| Formula | Symmetry | Case | Functional | Remark | Result |
|---|---|---|---|---|---|
| GaCuAu2Sc4 | R-3m | - | DFT (PBEsol) | - | density of states N(E) averaged over approximately EF ± 0.2 eV 0.750 states/eV per atom; GH 40.14 GPa; VRH-averaged elastic modulus E 106.8 GPa; second-order elastic constant C11 169.5 GPa; second-order elastic constant C12 80.86 GPa; second-order elastic constant C13 66.30 GPa |
| ZnIr3 | Imm2 | - | MGGAC | - | density of states N(E) averaged over approximately EF ± 0.2 eV 0.467 states/eV per atom; mean Fermi speed 5.538 10⁵ m/s |
| Co4Fe | P-3m1 | - | hybrid DFT (HSE06) | - | density of states N(E) averaged over approximately EF ± 0.2 eV 0.363 states/eV per atom; spin polarization around the Fermi energy -46.83 %; max. atomic spin moment ms 3.015 μ_B |
| FeB-type TiSi | - | (110) face, 6.3 Å film | hybrid DFT (HSE06) | - | density of states N(E) averaged over approximately EF ± 0.2 eV 0.432 states/eV per atom |
| Nb2TaSc3C6 | C2/m | (010) face, 14.3 Å film | rev-vdW-DF2 | - | density of states N(E) averaged over approximately EF ± 0.2 eV 0.258 states/eV per atom |
| SnIrTe4 | C2/m | (010) face, 6.1 Å film | optB88-vdW | - | density of states N(E) averaged over approximately EF ± 0.2 eV 0.527 states/eV per atom |
| AlTa2Zr3C2 | P3m1 | - | hybrid DFT (HSE06) | - | density of states N(E) averaged over approximately EF ± 0.2 eV 0.508 states/eV per atom |
| TaHfC2 | P4/nmm | (001) face, 9.0 Å film | hybrid DFT (HSE06) | - | density of states N(E) averaged over approximately EF ± 0.2 eV 0.219 states/eV per atom |
| Co2TlSe2 | I4/mmm | (101) surface, 3.6 Å film | hybrid DFT (HSE06) | - | density of states N(E) averaged over approximately EF ± 0.2 eV 0.182 states/eV per atom |
| Zn2Ag4Ca | I4/mmm | (101) face, 12.5 Å film | HISS | - | density of states N(E) averaged over approximately EF ± 0.2 eV 0.259 states/eV per atom |
| IrW | P4/mmm | - | r2SCAN+SOC | - | density of states N(E) averaged over approximately EF ± 0.2 eV 0.415 states/eV per atom; mean Fermi speed 7.945 10⁵ m/s |
| V3SiC | Pnma | (001) face, 5.6 Å film | DFT (r2SCAN) | - | density of states N(E) averaged over approximately EF ± 0.2 eV 0.980 states/eV per atom |
| SrPdGa2 | R-3m | (11-20) surface, 6.5 Å film | DFT (r2SCAN) | - | density of states N(E) averaged over approximately EF ± 0.2 eV 0.790 states/eV per atom |
| Nb5C2 | C2/c | (110) face, 10.0 Å film | hybrid DFT (HSE06) | - | density of states N(E) averaged over approximately EF ± 0.2 eV 0.393 states/eV per atom |
| Au2YbSi2 | I4/mmm | - | DFT (PBEsol) | doubtful | density of states N(E) averaged over approximately EF ± 0.2 eV 1.030 states/eV per atom |
| CuCa2Ge2 | C2/m | (010) face, 4.3 Å film | DFT (PBEsol) | - | density of states N(E) averaged over approximately EF ± 0.2 eV 0.724 states/eV per atom |
| SnNi5Se2 | I4/mmm | - | TM | - | density of states N(E) averaged over approximately EF ± 0.2 eV 0.606 states/eV per atom |
| CoSeS | P3m1 | nanosheet, 1 layer | TM | - | density of states N(E) averaged over approximately EF ± 0.2 eV 0.553 states/eV per atom |
| GdSi | - | (010) surface slab, about 8 Å thick, with Ti for the outermost Gd | DFT (r2SCAN) | - | density of states N(E) averaged over approximately EF ± 0.2 eV 0.457 states/eV per atom; spin polarization around the Fermi energy 41.52 %; max. atomic spin moment ms 7.278 μ_B |
| AlHf2 | I4/mcm | - | MS-PBEl | - | density of states N(E) averaged over approximately EF ± 0.2 eV 1.027 states/eV per atom |
| Ga2RhMg3 | Immm | (010) face, 8.8 Å film | WC | - | density of states N(E) averaged over approximately EF ± 0.2 eV 0.445 states/eV per atom |
| TaWMo4Al2 | R-3m | (11-20) surface, 8.9 Å film | DFT (PBEsol) | - | density of states N(E) averaged over approximately EF ± 0.2 eV 0.974 states/eV per atom |
| Al2Ni | Immm | (100) face, 7.8 Å film | DFT (r2SCAN) | - | density of states N(E) averaged over approximately EF ± 0.2 eV 0.297 states/eV per atom |
| ordered InP0.5As0.5 | P-6m2 | (11-20) face, 5.8 Å film | MS-B86bl | doubtful | density of states N(E) averaged over approximately EF ± 0.2 eV 0.424 states/eV per atom |
| HfAuIn | Cmcm | (001) surface, 8.4 Å film | r2SCAN+SOC | - | density of states N(E) averaged over approximately EF ± 0.2 eV 0.453 states/eV per atom |
| Ir4Mn | I4/m | - | OFR2 | not the ground state | density of states N(E) averaged over approximately EF ± 0.2 eV 0.884 states/eV per atom; spin polarization around the Fermi energy 31.64 %; max. atomic spin moment ms 3.184 μ_B |
| GaPd2Mn | I4/mmm | (100) face, 5.9 Å film | DFT (r2SCAN) | - | density of states N(E) averaged over approximately EF ± 0.2 eV 0.513 states/eV per atom; spin polarization around the Fermi energy -16.04 %; max. atomic spin moment ms 4.480 μ_B |
| CuYAs2 | I4/mmm | (100) face, 3.9 Å film | DFT (r2SCAN) | - | density of states N(E) averaged over approximately EF ± 0.2 eV 0.294 states/eV per atom |
| Cu2CaAs2 | P4/nmm | (100) face, 4.1 Å film | WC | - | density of states N(E) averaged over approximately EF ± 0.2 eV 0.495 states/eV per atom |
| C40 NbSi2 | P6222 | (0001) face, 6.6 Å film | DFT (LDA) | - | density of states N(E) averaged over approximately EF ± 0.2 eV 0.919 states/eV per atom |
| MnP-type PdSi | - | (110) face, 7.3 Å film | DFT (r2SCAN) | - | density of states N(E) averaged over approximately EF ± 0.2 eV 0.288 states/eV per atom |
| HfZrSn | P4/nmm | - | DFT (PBEsol) | - | density of states N(E) averaged over approximately EF ± 0.2 eV 0.712 states/eV per atom |